{"compound": "Y3Sc2Al2N7", "space_group": "C2/m", "system": "sulfur-for-nitrogen substitution (S_N) (next to 3 Al and 3 Y), 1 in 21", "method": "DFT-r2SCAN", "remark": "doubtful: it includes the strain energy of another functional's geometry", "ΔE_sub [eV]": 0.39}
{"compound": "TaMn2Ge", "space_group": "Fm-3m", "system": "(110) surface, 6.2 Å film", "method": "DFT-r2SCAN", "specific surface energy [J m⁻²]": 1.55}
{"compound": "MgHgSi2As4", "space_group": "I-4", "system": "antimony-for-silicon substitution (Sb_Si) (site 2 of 2), 1 in 16", "method": "DFT-HSE06", "remark": "doubtful: the k-mesh, or the interpolation on it, may be too coarse", "ΔE_sub [eV]": 1.60}
{"compound": "Na2LaSbTe4", "space_group": "P2/m", "system": "neutral La-on-Na antisite (site 1 of 2), 32-atom cell, from the pure elements", "method": "DFT-r2SCAN", "defect formation energy [eV]": -0.41}
{"compound": "CaIrO3-type sodium nickel fluoride", "system": "neutral fluorine vacancy (V_F) (site 1 of 2), 30-atom cell", "method": "DFT-PBEsol", "remark": "not the ground state", "net magnetic moment of the simulation cell (spin only) [Bohr magnetons]": 11, "highest spin magnetic moment among all atomic sites [Bohr magnetons]": 1.634}
{"compound": "Ag9Cu", "space_group": "C2/m", "method": "EAM (force field)", "remark": "without LO-TO splitting", "top zone-centre optical mode [cm⁻¹]": 183}
{"compound": "TlSe-type InGaTe2", "system": "niobium-for-gallium substitution (Nb_Ga), 1 in 8", "method": "r2SCANh", "calculated max. energy gap near EF [eV]": 0.227, "calculated occupied-unoccupied gap [eV]": 0.227, "highest spin magnetic moment among all atomic sites [Bohr magnetons]": 1.447}
{"compound": "(100) Mn3Ni surface", "space_group": "I4/mmm", "system": "7.0 Å film", "method": "DFT-PBEsol", "remark": "doubtful", "E_vac − EF [eV]": 4.66}
{"compound": "La2YIrO7", "space_group": "Ama2", "method": "SevenNet-0 (machine-learned potential)", "formation energy per atom [eV atom⁻¹]": -2.69}
{"compound": "Co4NiAl5", "space_group": "P4/mmm", "system": "(110) surface, 8.0 Å film", "method": "DFT-PBEsol", "⟨dNN⟩ [angstrom]": 2.410, "geometric slab thickness excluding atomic radii [angstrom]": 6.233, "closest atom–atom distance [angstrom]": 2.357}
{"compound": "Sc2Nb3Ge3", "space_group": "Amm2", "method": "DFT-HSE06", "electronic density of states near the Fermi level (within about 0.4 eV) [states/eV per atom]": 0.390}
{"compound": "trilayer nickelate La438", "system": "indium-for-nickel substitution (In_Ni) (site 2 of 2), 1 in 6", "method": "DFT-r2SCAN", "remark": "doubtful", "ΔE_sub [eV]": -0.29}
{"compound": "Hf3Rh2PdGaAl2", "space_group": "Amm2", "system": "(010) surface, 18.6 Å film", "method": "DFT (LDA)", "remark": "doubtful: it includes the strain energy of another functional's geometry", "specific surface energy [J m⁻²]": 2.48}
{"compound": "TaPd9Zn2", "space_group": "P4/mmm", "system": "neutral palladium vacancy (V_Pd) (site 4 of 4), 48-atom cell", "method": "DFT-HSE06", "electronic density of states near the Fermi level (within about 0.4 eV) [states/eV per atom]": 0.456}
{"compound": "CsLaTe2", "space_group": "R3m", "system": "arsenic-for-tellurium substitution (As_Te) (site 1 of 2), 1 in 14", "method": "DFT-r2SCAN", "ΔE_sub [eV]": 2.40}
{"compound": "NiHg4", "space_group": "Im-3m", "system": "neutral nickel vacancy (V_Ni), 25-atom cell", "method": "r2SCAN+SOC", "electronic density of states near the Fermi level (within about 0.4 eV) [states/eV per atom]": 0.363}